DFT results

When W(CO)6 adsorbed on amorphous SiO2 with 4.1 Si-CH3 per nm² (coverage 0.69 per nm², intact) is calculated with HSE06-D3//r²SCAN+rVV10 (remark: not checked against measurements; one small patch, and a learned potential made the glass), the binding energy to the surface (negative if bound) is -0.68 eV.